Within r²SCAN+rVV10, a vacuum-separated ZrO₂ (101) slab containing 5 cation planes and constructed from the tetragonal structure (space group P42/nmc) (indexed on a 3.6 × 3.6 × 5.2 Å cell, with 1 HF taken up on each face per 45 Å² cell) (remark: not checked against measurements) is found to have a change from the bulk in the spacing between cation layers 1 and 2 (counted from the surface, mean of both faces) of -0.7 % and a change from the bulk in the spacing between cation layers 2 and 3 (counted from the surface, mean of both faces) of 0.1 %.
Within r²SCAN+rVV10, a vacuum-separated Hf₀.₅Zr₀.₅O₂ (112) slab containing 3 cation planes and constructed from the tetragonal structure (space group P42/nmc) (indexed on a 3.6 × 3.6 × 5.2 Å cell, Hf and Zr in alternate planes, bare, held to its symmetry) (remark: this method missed its lab check; keeps its phase only while its symmetry is held) is found to have a change from the bulk in the spacing between cation layers 1 and 2 (counted from the surface, mean of both faces) of -6.2 %.
Within r²SCAN+rVV10, an unsupported (001) nanosheet comprising 6 cationic layers of orthorhombic Pca21-HfO₂ (polar axis c, in-plane lattice relaxed, with areas as cut, with 1 × (OH⁻ added on the positive face and H⁺ added on the negative face) per 26 Å² cell) (remark: not checked against measurements) is found to have a change from the bulk in the spacing between cation layers 1 and 2 (counted from the polarization's positive face) of -3.9 %, a change from the bulk in the spacing between cation layers 2 and 3 (counted from the polarization's positive face) of -0.2 %, a change from the bulk in the spacing between cation layers 3 and 4 (counted from the polarization's positive face) of -0.3 %, a change from the bulk in the spacing between cation layers 4 and 5 (counted from the polarization's positive face) of 0.6 % and a change from the bulk in the spacing between cation layers 5 and 6 (counted from the polarization's positive face) of -1.2 %.
an unsupported (101) thin film of I41/amd anatase TiO₂ with a thickness of 4 metal-atom layers (2×1 cell, with 1 NH3 taken up on each face per 39 Å² cell) was studied in r²SCAN+rVV10 (remark: not checked against measurements; sensitive to the arrangement of H), where its change from the bulk in the spacing between cation layers 1 and 2 (counted from the face with the higher vacuum level) equals 0.2 %, its change from the bulk in the spacing between cation layers 2 and 3 (counted from the face with the higher vacuum level) equals -0.5 % and its change from the bulk in the spacing between cation layers 3 and 4 (counted from the face with the higher vacuum level) equals 0.2 %.